Computed values

Within DFT (PBEsol), tungsten trisulphide (#221) is found to have a theoretical density of 4.656 g cm⁻³, an average nearest-neighbor distance ⟨d$_{NN}$⟩ of 2.320 angstrom, a cell parameter a of 4.640 angstrom and a shortest distance between tungsten and a neighbouring atom of 2.320 angstrom.

SnSeTe (#160) was studied in PBE+D3(BJ), where its theoretical density equals 6.622 g cm⁻³, its average nearest-neighbor distance ⟨d$_{NN}$⟩ equals 2.926 angstrom, its cell parameter a equals 4.012 angstrom, its lattice parameter c equals 17.55 angstrom and its average distance from the Sn site to its 6 nearest neighbors equals 2.955 angstrom.

In2Ga3Sb5 (R3m) was studied in DFT (PBEsol), where its theoretical density equals 5.612 g cm⁻³, its average nearest-neighbor distance ⟨d$_{NN}$⟩ equals 2.682 angstrom, its cell parameter a equals 4.439 angstrom and its average distance from the Ga site to its 4 nearest neighbors equals 2.682 angstrom.

PtSSe (#1) was studied in PBE+D3(BJ), where its theoretical density equals 9.149 g cm⁻³, its average nearest-neighbor distance ⟨d$_{NN}$⟩ equals 2.439 angstrom, its cell parameter a equals 5.999 angstrom, its b-axis length equals 6.020 angstrom and its lattice parameter c equals 7.354 angstrom.

RuNi5Cu2Al8 (Cmmm) was studied in DFT (PBEsol), where its theoretical density equals 6.274 g cm⁻³, its average nearest-neighbor distance ⟨d$_{NN}$⟩ equals 2.495 angstrom, its cell parameter a equals 5.758 angstrom, its b-axis length equals 8.231 angstrom, its lattice parameter c equals 8.237 angstrom and its average distance from the Ru site to its 14 nearest neighbors equals 2.683 angstrom.

BiTaO$_{2}$Se$_{2}$ (#156) was studied in PBE+D3(BJ), where its theoretical density equals 8.549 g cm⁻³, its average nearest-neighbor distance ⟨d$_{NN}$⟩ equals 2.418 angstrom, its cell parameter a equals 3.285 angstrom, its lattice parameter c equals 12.05 angstrom and its average distance from the O site to its 3 nearest neighbors equals 2.194 angstrom.

Within DFT (PBE), B1 strontium sulphide is found to have a theoretical density of 3.569 g cm⁻³, an average nearest-neighbor distance ⟨d$_{NN}$⟩ of 3.031 angstrom, a cell parameter a of 6.062 angstrom and an average distance from the Sr site to its 6 nearest neighbors of 3.031 angstrom. Experiment gives it a density of 3.643 g/cm³ and a = 6.02 Å (298 K).

ordered Sn$_{0.25}$Ge$_{0.75}$C (#12) was studied in DFT (PBE), where its theoretical density equals 5.824 g cm⁻³, its average nearest-neighbor distance ⟨d$_{NN}$⟩ equals 1.810 angstrom, its cell parameter a equals 11.55 angstrom, its b-axis length equals 6.676 angstrom, its lattice parameter c equals 6.864 angstrom and its lattice angle β of the conventional cell equals 124.0 degrees.